Within DFT (r2SCAN), IrNi9Co2 (P4/mmm) is found to have a V_zz at the Ir nucleus of -3.29 ×10²¹ V/m² and an asymmetry parameter of the electric field gradient at Ir of 0.00.